Formula	Case	Theory	Remark	Result
the reaction CCHCH2CCCHCHC* → CCHCH2CC* + CHCHC* on Ru(0001)	-	harmonic transition-state theory on RPBE//rev-vdW-DF2	-	log10 of the forward rate constant in s⁻¹ (200 °C) 1.5; log10 of the forward rate constant in s⁻¹ (300 °C) 3.6; log10 of the forward rate constant in s⁻¹ (400 °C) 5.1; log10 of the backward rate constant in s⁻¹ (300 °C, per site at unit coverages) 3.5
cyclo[C(CC)CHCH(O)CHCHCH]* + O* → cyclo[C(CC)CCH(O)CHCHCH]* + OH* on Mo(111)	-	harmonic transition-state theory on rev-vdW-DF2	this method missed its lab check on barriers	log10 of the forward rate constant in s⁻¹ (200 °C, per site at unit coverages) -2.2; log10 of the forward rate constant in s⁻¹ (300 °C, per site at unit coverages) 0.4; log10 of the forward rate constant in s⁻¹ (400 °C, per site at unit coverages) 2.3; log10 of the backward rate constant in s⁻¹ (300 °C, per site at unit coverages) 2.8
the reaction BHOC(CF3)(CHC(CF3)(O))* → hfac* + BH* on Ir(111)	hfac: hexafluoroacetylacetonate	harmonic transition-state theory on optB88-vdW//rev-vdW-DF2	the same calculation in rev-vdW-DF2 missed its lab check on barriers	log10 of the forward rate constant in s⁻¹ (200 °C) 2.7; log10 of the forward rate constant in s⁻¹ (300 °C) 4.4; log10 of the forward rate constant in s⁻¹ (400 °C) 5.6; log10 of the backward rate constant in s⁻¹ (300 °C, per site at unit coverages) 5.8
cyclo[CCCHCHCHCH]* + O* → cyclo[CCCCHCHCH]* + OH* on Rh(211)	-	harmonic transition-state theory on r²SCAN+rVV10//rev-vdW-DF2	the same calculation in rev-vdW-DF2 missed its lab check on barriers; the slab's lower magnetic state isn't used	log10 of the forward rate constant in s⁻¹ (200 °C, per site at unit coverages) -2.7; log10 of the forward rate constant in s⁻¹ (300 °C, per site at unit coverages) 0.2; log10 of the forward rate constant in s⁻¹ (400 °C, per site at unit coverages) 2.2; log10 of the backward rate constant in s⁻¹ (300 °C, per site at unit coverages) 0.3